Simulation summary

Ta3Zr2NbN3 [No. 8] / r²SCAN / formation enthalpy: -1.2 eV atom⁻¹
Mg2ZnS3 [No. 164], aluminum on the zinc site, 1-in-4 replacement / PBE+D3 / calculated largest energy gap near the Fermi level: 1.414 eV / calculated HOMO-LUMO energy gap ΔE_HL: 0.000 eV
Ta2NbSi6 [C222] / r²SCAN / N(E) within ~0.4 eV of E_F: 0.291 states/eV per atom
titanium monosilicide(100) surface [No. 65], 10.8 Å thick film / GGA-PBE (remark: doubtful: it includes the strain energy of another functional's geometry) / surface energy γ: 1.5 J m-2